DFT results

DFT-r2SCAN gives a (100)-oriented GdMnCu$_{4}$ surface in F$\bar{4}$3m a work function of 4.0 eV.
r2SCAN+rVV10 gives a (101)-oriented YI$_{2}$ surface in I4/mmm a work function of 3.9 eV.
DFT-r2SCAN gives a (001)-oriented Fe$_{4}$Al$_{3}$ surface in I4/mmm a work function of 3.9 eV.
DFT-r2SCAN predicts that a (01$\bar{1}$1)-oriented Mg$_{6}$GaSi$_{2}$ surface in P$\bar{3}$m1 has a work function of 3.5 eV.
r2SCAN+rVV10 predicts that a (11$\bar{2}$3)-oriented Hg$_{5}$Bi$_{2}$ surface in R$\bar{3}$m has a work function of 4.2 eV.
DFT-r2SCAN predicts that a (001)-oriented Nb$_{5}$C$_{4}$N surface in I4/m has a work function of 3.5 eV.
DFT-r2SCAN predicts that a (10$\bar{1}$3)-oriented Re$_{2}$C surface in P6$_{3}$/mmc has a work function of 5.0 eV.
DFT-r2SCAN predicts that a (111)-oriented Sm$_{2}$Au$_{9}$Al$_{3}$ surface in C2/c has a work function of 4.4 eV.